Computed values

Task: estimate the DFT-r2SCAN result for B-type thulium(III) oxide.
Answer: average volume of thulium atoms by Bader partitioning 12.2 Å^3 and average volume of oxygen atoms by Bader partitioning 13.4 Å^3

Q: What does r²SCAN+rVV10 give for Bi$_4$CuLa$_2$Ni (space group P$\bar{4}$m2, no. 115)?
A: The imaginary part of the interband dielectric function at 3 eV is 13 and the imaginary part of the interband dielectric function at 5 eV is 7.7.

Task: estimate the DFT-HSE06 result for Cr$_3$GaS$_6$ (space group P3m1, no. 156).
Answer: theoretical band gap 0.50 eV

Task: estimate the DFT-r2SCAN result for TaNi9Ga2 (space group P4/mmm).
Answer: L* value 83, a* (CIELAB colour) 2, b* coordinate in CIELAB colour space 4 and C* value in CIELAB color space 5

Q: What does r²SCAN+U+rVV10 give for Cl$_6$CoNi$_2$ (space group C2/m, no. 12)?
A: The magnitude of C$_Q$(Co) is 94.9 MHz and the Co NQR frequency ν$_{NQR}$ (highest line) is 20.2 MHz.

Q: What does r²SCAN+rVV10 give for Ba$_2$Bi$_4$In$_2$Mg (space group C2/m, no. 12)?
A: The number of 5p electrons per barium atom in filled states is 6.0, the Ba 5p-band center vs. E$_F$ (occupied states) is -14.51 eV, the number of 5s electrons per indium atom in filled states is 1.4, the In 5s-band center vs. E$_F$ (occupied states) is -5.61 eV, the number of 5p electrons per indium atom in filled states is 2.0 and the number of 6s electrons per bismuth atom in filled states is 1.8.

Task: estimate the DFT-r2SCAN result for CoMn$_3$ (space group P4/mmm, no. 123).
Answer: resistivity × MFP, worst axis 16.4 ×10⁻¹⁶ Ω m² and current spin polarisation P 24 %

Task: estimate the r²SCAN+rVV10 result for Cs3Nb2OCl10 (space group I4/mmm).
Answer: depth of the opposite-spin VBM below the overall VBM 2.45 eV and absolute difference between majority- and minority-spin CBM energies 0.24 eV

Q: What does DFT-HSE06 give for K2HoNpO6 (space group Fm-3m) (remark: 4f levels left out)?
A: The theoretical band gap is 3.08 eV.

Task: estimate the DFT-r2SCAN result for CoMoNi$_4$ (space group C2/m, no. 12).
Answer: d$_{NN}$(Ni–Ni) 2.48 angstrom, Co–Ni nearest-neighbor distance 2.49 angstrom and Mo–Ni nearest-neighbor distance 2.51 angstrom

Q: What does DFT-r2SCAN give for SrSnS2F (space group P4/nmm)?
A: The ΔE$_f$ is -1.96 eV atom⁻¹.

Task: estimate the DFT-r2SCAN result for Ag$_5$BiF$_8$ (space group I$\bar{4}$m2, no. 119).
Answer: average volume of silver atoms by Bader partitioning 17.8 Å^3, average volume of bismuth atoms by Bader partitioning 15.5 Å^3 and average volume of fluorine atoms by Bader partitioning 12.8 Å^3

Q: What does DFT-r2SCAN give for Ni$_2$Sc$_2$Si (space group Immm, no. 71)?
A: The theoretical band gap is 0.00 eV.

Task: estimate the r²SCAN+rVV10 result for As$_9$Cs$_{12}$In$_6$Nb (space group P$\bar{1}$, no. 2).
Answer: V$_{zz}$(Nb) -2.35 ×10²¹ V/m², EFG asymmetry parameter η at the Nb site 0.38, magnitude of C$_Q$(Nb) 18.2 MHz and Nb NQR frequency ν$_{NQR}$ (highest line) 3.00 MHz

Q: What does DFT-r2SCAN give for PdSnSe (space group Pca21)?
A: The interband transition threshold is 0.37 eV, the solar-weighted absorptance of an optically thick sample is 47 %, the daylight transmission at 10 nm thickness is 16 %, the width of the hyperbolic region is 0.00 eV and the interband ε$_2$ averaged over 800–2500 nm is 17.

Task: estimate the DFT-r2SCAN result for PaTiO4Cl (space group C2/m).
Answer: hole mass parallel to the c-axis 0.72 m0 and m$_h$* (⊥ bc plane) 32 m0

Task: estimate the DFT-r2SCAN result for Ga$_3$RhSc$_3$Si$_2$ (space group P$\bar{6}$2m, no. 189).
Answer: real part of the dielectric constant at a wavelength of 633 nm 10 and imaginary relative permittivity (2nk) at 633 nm 21

Q: What does DFT-r2SCAN give for Ti3NbAl2C2 (space group P3m1)?
A: The interband ε$_2$ averaged over 800–2500 nm is 29.

Task: estimate the r²SCAN+rVV10 result for CaCl$_5$KSn (space group C2/c, no. 15).
Answer: ΔE$_f$ -2.03 eV atom⁻¹

Q: What does DFT-r2SCAN give for Al$_{11}$Co$_4$ (space group P$\bar{1}$, no. 2)?
A: The interband ε$_2$ averaged over 800–2500 nm is 31.

Q: What does DFT-r2SCAN give for Rh$_2$SiSr (space group P6$_3$/mmc, no. 194)?
A: The number of 4d electrons per rhodium atom in filled states is 8.6, the Rh 4d-band center vs. E$_F$ (occupied states) is -2.40 eV, the number of 3p electrons per silicon atom in filled states is 2.8 and the Si 3p-band center vs. E$_F$ (occupied states) is -3.78 eV.

Q: What does r²SCAN+rVV10 shifted to the HSE06 gap give for Er$_3$Na$_4$Se$_8$Y (space group R$\bar{3}$m, no. 166)?
A: The refractive index at 589 nm (E ⊥ c) is 2.57 and the refractive index n in the crystallographic c direction at λ = 589 nm is 2.39.

Task: estimate the r²SCAN+rVV10 result for C32H36N8O2Tl2 (space group P-1).
Answer: shear modulus 5.7 GPa, tensile modulus 15.0 GPa, Poisson's ratio ν 0.31, mass density 2.12 g cm⁻³, bulk modulus B 12.9 GPa and universal anisotropy factor A$_U$ 2.2

Q: What does DFT-r2SCAN give for Sn$_3$U (space group Pm$\bar{3}$m, no. 221)?
A: The shear modulus is 30.2 GPa, the tensile modulus is 78.4 GPa, the Poisson's ratio ν is 0.30, the mass density is 9.67 g cm⁻³, the bulk modulus B is 64.8 GPa and the universal anisotropy factor A$_U$ is 0.24.
Measurements on it find a density of 9.95 g/cm³ (L12).

Q: What does DFT-r2SCAN give for GeO$_5$Sr$_3$ (space group P$\bar{4}$3m, no. 215)?
A: The V/N is 16.6 Å3/atom.

Q: What does DFT-r2SCAN give for Heusler Fe$_2$SiTi?
A: The ΔE(VB1–VB2) is 0.00 eV.

Q: What does DFT-HSE06 give for Bi$_2$Sn$_2$Sr (space group P2$_1$/m, no. 11)?
A: The theoretical E$_g$^SOC is 0.00 eV.

Task: estimate the r²SCAN+rVV10 result for (H3O)2HfF6 (space group C2/c).
Answer: spin-orbit-corrected cohesive energy E$_{coh}$ 4.39 eV atom⁻¹

Q: What does DFT-r2SCAN give for CrNiTa (space group Amm2, no. 38)?
A: The plasma frequency ω$_p$ is 2.24 eV, the rms Fermi velocity ⟨v_F²⟩^(1/2) is 1.64 ×10⁵ m/s, the product of resistivity and mean free path is 17.7 ×10⁻¹⁶ Ω m², the ω$_p$,min is 2.05 eV, the Drude plasma energy (maximum over directions) is 2.38 eV and the resistivity–mean free path product along the best axis is 16.6 ×10⁻¹⁶ Ω m².

Q: What does DFT-HSE06 give for GdLiRhSb (space group F$\bar{4}$3m, no. 216)?
A: The theoretical minimum direct band gap is 1.31 eV and the theoretical E$_g$^SOC is 1.02 eV.

Q: What does DFT-r2SCAN give for AuCu$_4$Ga$_2$ (space group Immm, no. 71)?
A: The V$_{zz}$(Ga) is -3.94 ×10²¹ V/m², the EFG asymmetry parameter η at the Ga site is 0.16, the magnitude of C$_Q$(Ga) is 16.3 MHz and the Ga NQR frequency ν$_{NQR}$ (highest line) is 8.18 MHz.

Task: estimate the DFT-r2SCAN result for AuCu$_2$Ge (space group Pnma, no. 62).
Answer: density of states at the Fermi energy including spin-orbit interaction 0.27 per eV per atom